Simulation summary

| Crystal | Space group | Case | Theory | Remark | Computed energy gap [eV] |
|---|---|---|---|---|---|
| TaW₃SSe₇ | Cm, #8 | - | DFT-LDA | - | 0.00 |
| Sc3CoCu2 | P4/mmm | - | TPSS | - | 0.00 |
| HfZrVTe6 | Cm | - | HSE06 hybrid DFT | - | 0.00 |
| Ni₃Au₂Zn₃ | P4̄m2, #115 | under uniaxial strain of +1.5% in the [001] direction, other dimensions fixed | DFT (PBEsol) | - | 0.00 |
| CoNiAlSi2 | Pm | - | HSE12s | - | 0.00 |
| corundum-type Mg₄Ta₂O₉ | P3̄c1, #165 | under 3 GPa | r2SCAN meta-GGA | - | 4.80 |
| CuV₂O₆ | P1̄, #2 | - | PBEsol+DMFT | doubtful: the cell's symmetry or starting geometry may have kept it from a lower structure | 2.01 |
| Y₄H₁₁F | Cm, #8 | at the lattice parameters of La₄H₁₁F | AM05 | doubtful: a control may not isolate what it is meant to, or may not be quite as described | 0.61 |
| Mg₂CdZn₂Se₅ | I4̄m2, #119 | under uniaxial strain of +3.6% in the [100] direction, other dimensions fixed | r2SCANh | - | 2.44 |
| C₃H₅N₉ | P1̄, #2 | -1% isotropic strain within the (001) plane | HISS | - | 5.19 |
| CdSnSeTe | Amm2 | - | DFT-LDA | - | 0.00 |
| MgZnGa | P63/mmc | - | DFT (PBEsol) | - | 0.00 |
| C₁₆H₁₂O₂Se₉ | P1̄, #2 | - | DD-PBE0 | - | 2.50 |
| RbErS₂ | R3̄m, #166 | +1% strain applied along the [11̄00] axis | DFT (PBEsol) | - | 0.15 |
| InAl₃As₂Bi₂ | P3m1, #156 | at the lattice parameters of InAl₃As₂Sb₂ | HSE06 hybrid DFT | - | 0.00 |
| Zr₂Ru₃IrSi₂Ge | Amm2, #38 | - | SCAN | - | 0.00 |
| Cs2UI6 | P-3m1 | - | HSE06 hybrid DFT | - | 2.55 |
| LaCe₂Sn₃Bi₆ | C2/m, #12 | +3% strain applied along the [010] axis | HSE06 hybrid DFT | - | 0.00 |
| La2YIn3Se6 | C2/m | - | r2SCAN meta-GGA | - | 1.23 |
| ZnSiO₃ | R3c, #161 | - | M11 | - | 12.41 |
| ErAuAg | I4mm | - | HISS | - | 0.00 |
| KZrTe₂ | R3m, #160 | - | TPSS | - | 0.00 |
| ScBiH2ClI3 | P3m1 | on the lattice of YScH2ClI3 | r2SCAN meta-GGA | - | 0.82 |
| Pb6SSeTe4 | Cm | -1% biaxial strain in the (100) plane | HSE06 hybrid DFT | - | 0.89 |